Simulation summary

- HfWOs [Cmcm]: r²SCAN formation energy -0.36 eV per atom
- BeCr2S4 [#227]: r²SCAN formation energy -1.10 eV per atom
- RuOF2 [C2/c]: r²SCAN formation energy -1.65 eV per atom
- BaCr2F7 [#74]: PBE formation energy -2.90 eV per atom
- CrSiO4 [#109]: r2SCAN+U formation energy -2.49 eV per atom
- Co2NiPt [P42/mmc]: r²SCAN formation energy -0.10 eV per atom
- SmTl [#221]: r²SCAN formation energy -0.50 eV per atom
- Cu2BeTiS4 [#111]: r2SCAN+rVV10 formation energy -0.82 eV per atom
- Al3PSe3 [Cm]: r²SCAN formation energy -0.91 eV per atom
- Ca2BN2(N3) [#119]: r²SCAN formation energy -0.83 eV per atom
- LiBO2 [P41212]: HSE06 formation energy -2.47 eV per atom; vs experiment: LiBO2 (P21/c): formation enthalpy = -1032.2 kJ/mol (298.15 K)
- NiPS [#198]: PBE formation energy -0.38 eV per atom